Simulation summary

Formula, Space group, Case, Functional, Remark, Result
the aqueous cleavage of the Si-O bond of Si(OH)3-OH by OH⁻, -, "6 further explicit waters, etchant at 1 mol/L, associative path", r2SCAN-D4/SMD//B3LYP-D4, this method missed its lab check, "Gibbs energy of the reactant complex relative to the separated reactants (25 °C) -22.2 kJ/mol; Gibbs energy of the first transition state relative to the separated reactants (Si-O forms and H transfer, 25 °C) 33.0 kJ/mol; Gibbs energy of the intermediate relative to the separated reactants (adduct, 25 °C) 6.2 kJ/mol; Gibbs energy of the second transition state relative to the separated reactants (Si-O breaks and H transfer, 25 °C) 36.3 kJ/mol; Gibbs energy of the product complex relative to the separated reactants (25 °C) -22.6 kJ/mol"
4H-silicon carbide, P63mc, "complex of a substitutional vanadium impurity at the Si site and a substitutional Mg impurity at the Si site, 4H polytype, charge +1, spin 1, on the hexagonal site of Si and the quasi-cubic site of Si, about Cs symmetry, nucleus: Si with 4 C at 1.85 to 1.88 Å, 1.85 Å from the atom with the most spin, mean of 2 alike", PBEsol on HSE06 geometries, the isotropic part lacks core polarization, isotropic ²⁹Si hyperfine coupling a 7.70 MHz; axial ²⁹Si hyperfine coupling b (A∥ = a + 2b) -0.41 MHz